With ωB97M-V/SMD//B3LYP-D4 with no outer waters, we obtain for [Mn(C5H7O2)(H2O)4]+ in water (octahedral, sextet, ligand bound by 2 carbonyl O; ligand, in any protonation state: acetylacetonate) a lowest Wiberg bond order from Mn to the ligand's carbonyl O of 0.20, a highest Wiberg bond order from Mn to the ligand's carbonyl O of 0.21, a Mn–O_w Wiberg bond index (min) of 0.13 and a maximum Mn–OH₂ Wiberg bond index of 0.14.